Simulation summary

[r2SCAN] Al-substituted GaN (P63mc, Ga-site dopant fraction 6.25%, dopant concentration 2.7×10²¹ cm⁻³), without spin-orbit coupling, periodic arrangement of neutral dopant atoms, undoped bulk r2SCAN cell dimensions (remark: not checked against measurements): dopant scattering potential for electrons (rms matrix element times cell volume, between states 0.61 Å⁻¹ apart and 1.21 eV from the band edge) = 18 eV Å³
[TASK on r2SCAN geometries] GaP (F-43m) with Te on 1.56% of the P sites (3.9×10²⁰ cm⁻³), periodic array of neutral dopants, at the undoped r2SCAN lattice, no spin-orbit coupling (remark: not checked against measurements): dopant scattering potential for electrons (rms matrix element times cell volume, between states 1.15 Å⁻¹ apart and 0.03 eV from the band edge) = 160 eV Å³
[TASK on r2SCAN geometries] 3C-SiC (space group F-43m) with 1.56% of the C atoms replaced by Se (7.6×10²⁰ cm⁻³), without spin-orbit coupling, periodic arrangement of neutral dopant atoms, undoped bulk r2SCAN cell dimensions (remark: not checked against measurements): dopant scattering potential for electrons (rms matrix element times cell volume, between states 1.44 Å⁻¹ apart and 0.00 eV from the band edge) = 210 eV Å³
[HSE06 on r2SCAN geometries] MgZnO2 (Pmc21) with Nb replacing 12.5% of the Mg atoms, i.e. 2.6×10²¹ Nb atoms per cm³, atomically ordered alloy, neutral dopants on a regular lattice, r2SCAN cell of the dopant-free crystal, SOC off (remark: not checked against measurements): dopant scattering potential for electrons (rms matrix element times cell volume, between states 0.96 Å⁻¹ apart and 1.88 eV from the band edge) = 26 eV Å³
[HSE06 on r2SCAN geometries] crystalline silicon (Fd-3m) with 3.9×10²⁰ cm⁻³ of lead impurities occupying 0.781% of the lattice sites, without spin-orbit coupling, periodic arrangement of neutral dopant atoms, undoped bulk r2SCAN cell dimensions (remark: not checked against measurements): dopant scattering potential for electrons (rms matrix element times cell volume, between states 0.58 Å⁻¹ apart and 0.04 eV from the band edge) = 25 eV Å³
[r2SCAN] InAs (F-43m) with a substitutional nitrogen concentration of 1.1×10²¹ cm⁻³ (6.25% of the arsenic sublattice), neutral dopant repeated periodically, cell clamped at the dopant-free r2SCAN+rVV10 lattice, SO coupling ignored (remark: not checked against measurements; the doped cell's gap is inverted; the doped cell is a semimetal): dopant scattering potential for electrons (rms matrix element times cell volume, between states 1.03 Å⁻¹ apart and 1.19 eV from the band edge) = 120 eV Å³
[HSE06 on r2SCAN geometries] GaN (P63mc) with B on 2.78% of the Ga sites (1.2×10²¹ cm⁻³), periodic array of neutral dopants, at the undoped r2SCAN lattice, no spin-orbit coupling (remark: not checked against measurements): dopant scattering potential for electrons (rms matrix element times cell volume, between states 0.61 Å⁻¹ apart and 1.21 eV from the band edge) = 45 eV Å³
[TASK on r2SCAN+rVV10 geometries] Re-substituted 2H-MoTe2 (P63/mmc, 2% of Mo replaced, N_Re = 2.6×10²⁰ cm⁻³), bulk van der Waals crystal, ordered neutral dopants, lattice fixed at undoped-host r2SCAN+rVV10 values, mm2 (C2v) site, without spin-orbit coupling (remark: not checked against measurements; another form is close in energy, and other methods may prefer it): dopant scattering potential for electrons (rms matrix element times cell volume, between states 0.71 Å⁻¹ apart and 0.00 eV from the band edge) = 30 eV Å³
[r2SCAN] InAs (F-43m) with Zr on 3.12% of the In sites (5.6×10²⁰ cm⁻³), periodic array of neutral dopants, at the undoped r2SCAN+rVV10 lattice, site symmetry 222, no spin-orbit coupling (remark: not checked against measurements; another form is close in energy, and other methods may prefer it; dopant states pin the Fermi level, so the carrier count is an estimate): dopant scattering potential for electrons (rms matrix element times cell volume, between states 0.90 Å⁻¹ apart and 1.27 eV from the band edge) = 120 eV Å³
[TASK on r2SCAN geometries] rhombohedral (R3m) InGaZnO4 in which 6.25% of the In is replaced by Y ([Y] = 7.7×10²⁰ cm⁻³), crystal with separate Ga and Zn layers, neutral dopants in a periodic supercell, undoped r2SCAN lattice parameters, without SOC (remark: not checked against measurements): dopant scattering potential for electrons (rms matrix element times cell volume, between states 0.60 Å⁻¹ apart and 1.09 eV from the band edge) = 45 eV Å³
[HSE06 on r2SCAN geometries] cubic SrTiO3 (Pm-3m) with Ta/(Ta+Ti) = 12.5% (2.1×10²¹ cm⁻³), without spin-orbit coupling, periodic arrangement of neutral dopant atoms, undoped bulk r2SCAN cell dimensions (remark: not checked against measurements; forms that distort the whole host were lower): dopant scattering potential for electrons (rms matrix element times cell volume, between states 0.80 Å⁻¹ apart and 0.09 eV from the band edge) = 21 eV Å³
[r2SCAN on r2SCAN+rVV10 geometries] 2H-MoS2 (P63/mmc) with Se on 2.08% of the S sites (7.7×10²⁰ cm⁻³), bulk layered crystal, periodic array of neutral dopants, at the undoped r2SCAN+rVV10 lattice, no spin-orbit coupling (remark: not checked against measurements): dopant scattering potential for electrons (rms matrix element times cell volume, between states 1.32 Å⁻¹ apart and 0.00 eV from the band edge) = 19 eV Å³
[LAK on r2SCAN geometries] Zn2SnO4 (P4122) with Si on 3.12% of the Zn sites (7.7×10²⁰ cm⁻³), periodic array of neutral dopants, site beside 4 O, at the undoped r2SCAN lattice, site symmetry 2, no spin-orbit coupling (remark: not checked against measurements; another form is close in energy, and other methods may prefer it): dopant scattering potential for electrons (rms matrix element times cell volume, between states 0.63 Å⁻¹ apart and 1.11 eV from the band edge) = 93 eV Å³
[LAK on r2SCAN geometries] Si3Ge (P-4m2) with Sb on 1.56% of the Ge sites (1.9×10²⁰ cm⁻³), ordered alloy, periodic array of neutral dopants, at the undoped r2SCAN lattice, no spin-orbit coupling (remark: not checked against measurements): dopant scattering potential for electrons (rms matrix element times cell volume, between states 0.40 Å⁻¹ apart and 0.20 eV from the band edge) = 43 eV Å³
[HSE06 on r2SCAN geometries] MgZnO2 (Pmc21) with Si on 6.25% of the Zn sites (1.3×10²¹ cm⁻³), ordered alloy, periodic array of neutral dopants, at the undoped r2SCAN lattice, no spin-orbit coupling (remark: not checked against measurements): dopant scattering potential for electrons (rms matrix element times cell volume, between states 0.74 Å⁻¹ apart and 1.26 eV from the band edge) = 49 eV Å³
[TASK on r2SCAN geometries] α-Ga2O3:H (R-3c) with 1.04% of O replaced by H (6.5 × 10^20 cm^-3), without spin-orbit coupling, periodic arrangement of neutral dopant atoms, undoped bulk r2SCAN cell dimensions (remark: not checked against measurements): dopant scattering potential for electrons (rms matrix element times cell volume, between states 0.59 Å⁻¹ apart and 1.04 eV from the band edge) = 220 eV Å³
[r2SCAN] rhombohedral (R3m) InGaZnO4 in which 4% of the Zn is replaced by Sb ([Sb] = 4.9×10²⁰ cm⁻³), crystalline, separate Ga and Zn layers, periodic dopants (q = 0, site sym. m), undoped r2SCAN cell, w/o SOC (remark: not checked against measurements): dopant scattering potential for electrons (rms matrix element times cell volume, between states 0.50 Å⁻¹ apart and 0.80 eV from the band edge) = 180 eV Å³
[r2SCAN] I-doped ZnSe (F-43m, 6.9×10²⁰ cm⁻³, 3.12% of Se sites substituted), without spin-orbit coupling, periodic arrangement of neutral dopant atoms, undoped bulk r2SCAN cell dimensions (remark: not checked against measurements): dopant scattering potential for electrons (rms matrix element times cell volume, between states 0.55 Å⁻¹ apart and 1.38 eV from the band edge) = 8 eV Å³
[HSE06 on r2SCAN geometries] cubic SrTiO3 (Pm-3m) with Cl/(Cl+O) = 4.17% (2.1×10²¹ cm⁻³), without spin-orbit coupling, periodic arrangement of neutral dopant atoms, undoped bulk r2SCAN cell dimensions (remark: not checked against measurements; forms that distort the whole host were lower): dopant scattering potential for electrons (rms matrix element times cell volume, between states 0.80 Å⁻¹ apart and 0.09 eV from the band edge) = 51 eV Å³
[LAK on r2SCAN geometries] 4H-SiC (P63mc) doped with lead to 1.3×10²¹ cm⁻³ (2.78% of the silicon sites), dopants: neutral and periodic, site: hexagonal, neighbors: 4 C, lattice: undoped r2SCAN, site symmetry: 3m, SOC: off (remark: not checked against measurements; another form is close in energy, and other methods may prefer it): dopant scattering potential for electrons (rms matrix element times cell volume, between states 0.79 Å⁻¹ apart and 0.40 eV from the band edge) = 17 eV Å³
[HSE06 on r2SCAN geometries] cubic SiC (3C, F-43m) with 6.25% of the carbon atoms replaced by selenium (3.0×10²¹ cm⁻³), without spin-orbit coupling, periodic arrangement of neutral dopant atoms, undoped bulk r2SCAN cell dimensions (remark: not checked against measurements): dopant scattering potential for electrons (rms matrix element times cell volume, between states 1.44 Å⁻¹ apart and 0.00 eV from the band edge) = 160 eV Å³
[r2SCAN] 4H-SiC (P63mc) doped with vanadium to 1.3×10²¹ cm⁻³ (2.78% of the carbon sites), supercell with periodic neutral dopants, hexagonal site, 4 nearest-neighbour Si, lattice vectors of the undoped host (r2SCAN), site symmetry m, scalar-relativistic (no SOC) (remark: not checked against measurements; another form is close in energy, and other methods may prefer it): dopant scattering potential for electrons (rms matrix element times cell volume, between states 0.79 Å⁻¹ apart and 0.40 eV from the band edge) = 110 eV Å³
[HSE06 on r2SCAN geometries] InP (F-43m) with a substitutional thallium concentration of 1.2×10²¹ cm⁻³ (6.25% of the indium sublattice), neutral dopant repeated periodically, cell clamped at the dopant-free r2SCAN+rVV10 lattice, SO coupling ignored (remark: not checked against measurements): dopant scattering potential for electrons (rms matrix element times cell volume, between states 1.07 Å⁻¹ apart and 0.81 eV from the band edge) = 59 eV Å³
[TASK on r2SCAN geometries] cubic SiC (3C, F-43m) with 3.12% of the carbon atoms replaced by selenium (1.5×10²¹ cm⁻³), without spin-orbit coupling, periodic arrangement of neutral dopant atoms, undoped bulk r2SCAN cell dimensions (remark: not checked against measurements): dopant scattering potential for electrons (rms matrix element times cell volume, between states 1.44 Å⁻¹ apart and 0.00 eV from the band edge) = 170 eV Å³